When a Ga atom (bonded to 4 O at 1.82 to 1.92 Å) in amorphous Ga-Zn oxide (Ga:Zn = 1:5) (defect-free, quenched sample 7) is calculated with r2SCAN with semicore states (remark: such values missed their lab check; a learned potential made the glass), the ⁷¹Ga C_Q is 31.2 MHz.
We ran HSE06 hybrid DFT on a vacancy of O next to a vacancy of Si in ZrSiO4 (I41/amd) (charge -3, spin 1/2, about Cs symmetry, nucleus: Zr with 7 O at 2.14 to 2.30 Å, with the most spin) (remark: hardly checked against measurements for such a metal; much of the isotropic part may be the PAW potential's error; the isotropic part is numerically unsure by about 3 MHz; the orbital term is left out, and may be large; the isotropic part lacks core polarization) and found that its ⁹¹Zr isotropic hyperfine coupling constant is -79.9 MHz.
When an intermediate of the gas-phase ligand exchange Ru(CH3)Cp(CO)2 + GeH4 → RuHCp(CO)2 + GeH3CH3 (singlet, whose only reacting bonds are the old Ru-C and the new Ru-H) is calculated with PBE0-D3(BJ)//ωB97X-D3(BJ) (remark: not checked against measurements), the ΔH_298 with respect to the isolated reactants is 163.8 kJ mol⁻¹.
When an N atom (bonded to 5 Ta at 2.02 to 2.32 Å; 2.3 Å from the defect's centre; 1.4 Å into the electrode from the electrode's outer plane) at interstitial O (3.2 Å into the electrode from the electrode's outer plane) in a stack of a-HfO₂ between two TaN(001) contacts (4.8 extra O/nm²) is calculated with r2SCAN ΔSCF (remark: atoms' shifts narrowly missed their lab check; one small model of the interface; the stack has a lower, rebuilt form; includes a wider rearrangement of the stack), the E_B(N 1s, with defect) − E_B(N 1s, same atom without defect) is -1.16 eV.
We ran r2SCAN+rVV10 on a single Co adatom at a square-microfacet (A-type) step on the Re(0001) surface (remark: this method missed its lab check on metal adatoms; functionals disagree on its spin) and found that its E_ads at the step foot (vs. free atom, negative = bound) is -5.113 eV.
We ran r2SCAN+rVV10//rev-vdW-DF2 on adsorbed AlH₂I on Al-terminated Ni₂Al₃(10-11) (remark: the same calculation in rev-vdW-DF2 missed its lab check on binding energies) and found that its Gibbs adsorption energy within the harmonic approximation at 200 °C and 10 Pa is -1.37 eV, its Gibbs adsorption energy within the harmonic approximation at 300 °C and 10 Pa is -1.11 eV and its Gibbs adsorption energy within the harmonic approximation at 400 °C and 10 Pa is -0.86 eV.
When the gas-phase dissociative electron attachment e⁻ + SnCl4(NH3) → SnCl4⁻ + NH3 is calculated with CCSD(T)//ωB97X-D3(BJ) (remark: not checked against measurements), the thermochemical threshold at 0 K is -1.75 eV.
We ran rev-vdW-DF2 on r2SCAN+rVV10 geometries on single Nb atom on S-deficient freestanding monolayer 1T-PtS₂, with a closest pair of S atoms removed from the top and bottom surfaces (remark: not checked against measurements; may not be converged; the empty opening is metastable; a trap on the path costs more to leave) and found that its through-sheet diffusion barrier from where the atom lands is 0.42 eV.
When the reaction BHI2* → BHI* + I* on Mo(111) is calculated with RPBE//rev-vdW-DF2 (remark: the saddle is mainly another motion than the bond's breaking; a reactant or product has no intact minimum; further bonds break past the saddle), the E_a from the adsorbed reactant is 0.04 eV and the apparent activation barrier, referenced to the gas-phase reactant is -0.23 eV.
We ran r2SCAN ΔSCF on r2SCAN+rVV10 geometries on a Ru atom (in O2Ru; bonded to 2 O, and to 3 Si of the surface) of reacted RuO4 (split into ORu (on Si) and 3 × O (on Si)) on Si(100)-(2×1) with one NH₂ and one H coadsorbed on each dimer in a non-alternating arrangement along the row (at a coverage of 0.85/nm²) (remark: not checked against measurements; other products may be lower; less sure for a transition metal in a compound) and found that its Ru 3d5/2 CLS in the initial-state approximation, relative to Ru bonded to 4 O in an isolated RuO₄ molecule is -8.27 eV.
When Hf(CH3O)(MeCp)(CH3) adsorbed on Si-terminated HfSi(210) (axes b < c < a) is calculated with rev-vdW-DF2 (remark: this method missed its lab check), the ΔE_f [Hf(s), CH₄(g), H₂O(g), H₂(g) reference] is 3.36 eV.
We ran r2SCAN meta-GGA on a Zn atom (bonded to 4 O; 3.25 Å from the defect) at an O vacancy holding one H (charge -1; as H on metal; the missing O was bonded to 1 In and 3 Zn; nearest metals Zn at 1.8 Å, Zn at 2.0 Å, Zn at 2.2 Å, In at 2.7 Å and Zn at 3.0 Å) in amorphous InZnO_x (In/Zn = 1/5) (remark: such values missed their lab check; a learned potential made the glass; it may ionize in a larger cell; metals trap two of the electrons, and in HSE06 such forms are almost never as stable as charge +1; includes a lasting rearrangement of the glass) and found that its ⁶⁷Zn quadrupole coupling constant (C_Q) is 15.4 MHz and its electric-field-gradient (EFG) asymmetry η is 0.53.